With PET-OMAD-S (machine-learned potential), we obtain for a (110) slab of cubic TiW3 in Fm-3m (8.9 Å film) an E_surf of 3.05 J/m^2.

With MACE-MPA-0 (machine-learned potential), we obtain for a (110) slab of tetragonal COTi2 in I41/amd (6.0 Å film) an E_surf of 2.82 J/m^2.

With HSE06, we obtain for the (110) surface of Y5Ir4In in P4/mmm (7.1 Å film) (remark: doubtful: it includes the strain energy of another functional's geometry) an E_surf of 1.33 J/m^2.

With LDA, we obtain for the (100) surface of NpIr2Si2 in P4/nmm (8.2 Å film) (remark: not the ground state; doubtful: it includes the strain energy of another functional's geometry) an E_surf of 2.11 J/m^2.

Calculations on a (010) slab of monoclinic AlAsGaSb in Cm (13.3 Å film) with HSE06 (remark: doubtful: it includes the strain energy of another functional's geometry) yield an E_surf of 0.43 J/m^2.

With r2SCAN, we obtain for a (11-20) slab of rhombohedral AgCu3Ni2Sn2 in R-3m (4.3 Å film) an E_surf of 1.05 J/m^2.

With HSEsol, we obtain for the (10-11) surface of MgHfO3 in R-3 (13.1 Å film) (remark: doubtful: it includes the strain energy of another functional's geometry) an E_surf of 1.66 J/m^2.

With MS0, we obtain for a (11-20) slab of trigonal BaInO6Te in P312 (8.2 Å film) (remark: doubtful: it includes the strain energy of another functional's geometry) an E_surf of 0.95 J/m^2.

Calculations on a (010) slab of orthorhombic CuV9 in Cmmm (5.9 Å film) with MACE-MPA-0 (machine-learned potential) yield an E_surf of 2.30 J/m^2.

With HSEsol, we obtain for a (101) slab of tetragonal Mn5NbV4 in P4/mmm (11.3 Å film) (remark: doubtful: it includes the strain energy of another functional's geometry) an E_surf of 3.97 J/m^2.

With PBEsol, we obtain for a (010) slab of monoclinic Ca2O6SbSc in P21/c (8.5 Å film) an E_surf of 1.40 J/m^2.

With PET-OMAD-S (machine-learned potential), we obtain for the (110) surface of Ti2TaMo3 in P4mm (8.9 Å film) an E_surf of 2.43 J/m^2.